Computed values

r²SCAN+rVV10 gives the (010) face of monoclinic CrSrBaO4 (space group P21/m, no. 11) (t_film = 14.4 Å) (remark: doubtful: it includes the strain energy of another functional's geometry) a surface formation energy of 0.73 J m⁻².
MACE-MPA-0 (machine-learned potential) gives the (010) face of monoclinic ZnAgAu6Ba2 (space group C2/m, no. 12) (t_film = 10.3 Å) (remark: doubtful) a surface formation energy of 0.52 J m⁻².
DFT-HSE06 predicts that the (100) surface of Cs2SnCl2I2 (space group I4/mmm) (8.3 Å film) has a surface formation energy of 0.14 J m⁻².
DFT-HSE06 predicts that the (10-10) face of hexagonal InCuY (space group P-62m, no. 189) (t_film = 12.9 Å) (remark: doubtful: it includes the strain energy of another functional's geometry) has a surface formation energy of 1.42 J m⁻².
DFT-PBEsol predicts that the (100) face of tetragonal AlZn2Y2 (space group P4/mbm, no. 127) (t_film = 13.8 Å) has a surface formation energy of 1.35 J m⁻².
PET-OMat-S (machine-learned potential) predicts that the (001) face of monoclinic BaAs2P (space group C2/m, no. 12) (t_film = 13.5 Å) has a surface formation energy of 0.56 J m⁻².
SevenNet-l3i5 (machine-learned potential) predicts that the (110) face of tetragonal RhW (space group P4/mmm, no. 123) (t_film = 11.6 Å) has a surface formation energy of 2.42 J m⁻².
DFT-PBEsol predicts that the (010) face of orthorhombic Nb5Te (space group Cmmm, no. 65) (t_film = 13.7 Å) has a surface formation energy of 2.93 J m⁻².
PET-OMAD-S (machine-learned potential) gives the (010) face of monoclinic ZnCu5Au4 (space group C2/m, no. 12) (t_film = 3.9 Å) a surface formation energy of 1.43 J m⁻².
HISS predicts that the (010) surface of Y6BS5 (space group C2/m) (11.6 Å film) (remark: doubtful: it includes the strain energy of another functional's geometry) has a surface formation energy of 1.05 J m⁻².
r²SCAN+SOC gives the (100) surface of Cd2SnSiP4 (space group I-4) (14.4 Å film) (remark: doubtful: it includes the strain energy of another functional's geometry) a surface formation energy of 0.90 J m⁻².
WC gives the (110) face of orthorhombic Ag2Au6Ge (space group Cmmm, no. 65) (t_film = 13.8 Å) (remark: doubtful: it includes the strain energy of another functional's geometry) a surface formation energy of 0.94 J m⁻².
DFT-HSE06 gives the (110) face of tetragonal ordered RuGe0.2Si0.8 (space group P4/mmm, no. 123) (t_film = 8.3 Å) (remark: doubtful: it includes the strain energy of another functional's geometry) a surface formation energy of 1.85 J m⁻².
DFT-PBEsol gives the (110) surface of MgHfZrZn (space group P4mm) (8.7 Å film) a surface formation energy of 1.56 J m⁻².
DFT-r2SCAN gives the (110) face of orthorhombic InMg2Ba6 (space group Fmmm, no. 69) (t_film = 11.2 Å) a surface formation energy of 0.41 J m⁻².
DFT-r2SCAN gives the (11-20) face of rhombohedral TaKO3 (space group R-3, no. 148) (t_film = 5.4 Å) a surface formation energy of 0.55 J m⁻².
DFT (LDA) gives the (010) surface of In6Ga2Bi (space group C2/m) (7.0 Å film) (remark: doubtful: it includes the strain energy of another functional's geometry) a surface formation energy of 0.49 J m⁻².
DFT-PBEsol gives the (110) face of tetragonal Al5Pd4Co (space group P4/mmm, no. 123) (t_film = 4.2 Å) a surface formation energy of 1.64 J m⁻².
r²SCAN+SOC predicts that the (101) face of tetragonal AlZr4As (space group P4/mcc, no. 124) (t_film = 8.4 Å) (remark: doubtful: it includes the strain energy of another functional's geometry) has a surface formation energy of 1.83 J m⁻².
r²SCAN+D3(BJ)-ATM gives the (100) surface of Ag3Cu (space group P4/nmm) (4.3 Å film) a surface formation energy of 1.41 J m⁻².
PET-OMAD-S (machine-learned potential) predicts that the (010) surface of Y2PtGa2 (space group C2/m) (8.5 Å film) (remark: doubtful: the cells may differ in a second way, such as a distortion that only some of them made, so their differences needn't come from the stated change) has a surface formation energy of 1.36 J m⁻².
SevenNet-0 (machine-learned potential) gives the (11-20) face of zeta-V4C3 (t_film = 5.8 Å) a surface formation energy of 3.00 J m⁻².
DFT-PBEsol gives the (010) face of TiSi2-type TiGe2 (t_film = 6.4 Å) a surface formation energy of 1.49 J m⁻².
DFT-r2SCAN predicts that the (110) face of tetragonal Zn2RuHf3 (space group P4/mmm, no. 123) (t_film = 9.1 Å) has a surface formation energy of 1.95 J m⁻².